Computed values

Within G0W0@ωB97X-D3(BJ)//ωB97X-D3(BJ), gaseous RuBr(CO)3 (name: bromotricarbonylruthenium) (remark: not checked against measurements) is found to have a binding energy of occupied level 19 (counted from the highest, with levels of like energy grouped) of 35.2 eV and a binding energy of occupied level 20 (counted from the highest, with levels of like energy grouped) of 36.0 eV. A Bi atom occupying a Ga lattice site (Bi_Ga) in zincblende GaAs (overall spin moment 1 μB when the defect charge is +1, 0 μB when it is 0) was studied in HISS (remark: such values missed their lab check), where its relaxation energy (charge +1, from the geometry of charge 0) equals 0.11 eV, its Huang Rhys factor (charge +1, from the geometry of charge 0) equals 5.2, its effective phonon energy (charge +1, along the +1/0 configuration coordinate) equals 20 meV, its relaxation energy (charge 0, from the geometry of charge +1) equals 0.12 eV, its Huang Rhys factor (charge 0, from the geometry of charge +1) equals 5.3 and its effective phonon energy (charge 0, along the +1/0 configuration coordinate) equals 21 meV. Within DD-PBE0 on HSE06 geometries, N on O's site next to Zn on In's site in bixbyite In2O3 (Ia-3) (charge -1, spin 1/2, on the In site with 6 O at a mean 2.19 Å, about C1 symmetry, nucleus: In with 1 N at 2.16 Å and 5 O at 2.18 to 2.24 Å, 2.16 Å from the atom with the most spin) (remark: the sign means little, as η is near 1) is found to have a quadrupole coupling eQVzz/h of ¹¹⁵In of -180 MHz. hexagonal ZrB2 (No. 191) (AlB2 structure, under uniaxial tensile stress along [2-1-10]) was studied in DFT-r2SCAN (remark: past the first instability in r2SCAN), where its strain energy (at 27.5% tensile strain) equals 724.2 meV/atom, its strain energy (at 30% tensile strain) equals 813.6 meV/atom and its strain energy (at 32.5% tensile strain) equals 901.2 meV/atom. Within HSE06 on r²SCAN geometries, an O atom (bonded to 2 In, 1 Ga and 1 Zn; 3.57 Å from the defect) at an O vacancy (charge +2; the missing O was bonded to 1 In, 1 Ga and 1 Zn; nearest metals In at 2.3 Å, Zn at 2.7 Å, Zn at 2.7 Å, Ga at 3.2 Å and Ga at 3.4 Å) in amorphous mixed oxide of indium, gallium and zinc in the atomic proportions 4:2:3 (remark: such values missed their lab check; a learned potential made the glass; includes a lasting rearrangement of the glass) is found to have a quadrupole coupling C_Q of ¹⁷O of 3.39 MHz. Within rev-vdW-DF2, Mo(CO)6(ads) on the mixed Mo–Si termination of tetragonal MoSi2(110) is found to have a zero-point energy change on adsorption of -0.04 eV, a net Bader charge on the adsorbate of -1.05 e, a work function change on adsorption (one adsorbate per 1.61 nm²) of 0.53 eV and a highest harmonic wavenumber of the adsorbate of 2030 cm-1. A N atom occupying an O lattice site neighboring a N atom occupying an O lattice site (N_O–N_O) in tetragonal ZrSiO4 (No. 141) (charge +1, spin 1/2, about C1 symmetry, nucleus: Zr with 7 O at 2.10 to 2.29 Å and 1 N at 2.43 Å, 3.3 Å from the atom with the most spin) was studied in DD-PBE0 on HSE06 geometries (remark: a lower, rearranged state exists), where its quadrupole coupling eQVzz/h of ⁹¹Zr equals -30.1 MHz and its net spin on the atom (in its Voronoi cell) equals 0.030 electrons. the reaction 1/2 [RhCl(CO)2]2(g) + 1/2 H2O(g) → Rh(s) + 1/2 CO2(g) + 3/2 CO(g) + HCl(g) was studied in optB88-vdW//rev-vdW-DF2 (remark: this method missed its lab check, putting depositions too far uphill), where its electronic reaction energy equals 1.31 eV, its reaction free energy with each gas at 1 bar (200 °C) equals -0.12 eV, its reaction free energy with each gas at 1 bar (300 °C) equals -0.38 eV and its reaction free energy with each gas at 1 bar (400 °C) equals -0.64 eV. Within ωB97M-V/SMD//B3LYP-D4, the TS2 structure on the Mo–O cleavage pathway of MoO2(OH)-OMoO2OH (a molecular model of MoO3) reacting with H3PO4 in water (no further explicit waters, etchant at 1 mol/L, a path on which the metal first binds the new group; at this point: H transfer) is found to have a Mo-O Wiberg bond order (bond to the leaving group) of 0.33, an intrinsic atomic orbital charge on the central Mo of 1.93 e and an intrinsic atomic orbital charge on the leaving O of -0.81 e. Within DFT-HSE06, an O vacancy holding one H (charge 0; as H on metal; the missing O was bonded to 2 In and 1 Zn; nearest metals In at 2.1 Å, Zn at 2.2 Å, In at 2.4 Å, Ga at 3.1 Å and Ga at 3.8 Å) in low-density amorphous InGaZnO4 (4.75 g/cm³) (remark: not checked against measurements; a learned potential made the glass; it may ionize in a larger cell) is found to have an energy relative to the mean of the two neighbouring charge states (positive if this form is never stable) of 0.45 eV. Within PBEsol ΔSCF on r²SCAN geometries, a B atom occupying a C lattice site neighboring a Cl atom occupying a C lattice site (B_C–Cl_C) in 4H-SiC (4H polytype, charge +2, on the C site with 4 Si at 1.88 to 1.90 Å and the C site with 4 Si at 1.89 Å, atom: B with 4 Si at 1.85 to 1.94 Å, part of the defect) (remark: such values missed their lab check, which had only other elements) is found to have a core-level B 1s binding-energy shift (relative to B on Si's site at charge -1) of -2.24 eV. Potassium on the zinc site in cubic zinc telluride was studied in DD-RSH-CAM (remark: a charge may not be stable; this method missed its lab check on levels), where its zero phonon line (electron capture at charge 0) equals 2.16 eV, its relaxation energy (electron capture at charge 0) equals 0.65 eV, its emission peak if radiative (electron capture at charge 0) equals 1.52 eV and its emission width at 300 K (electron capture at charge 0) equals 0.44 eV.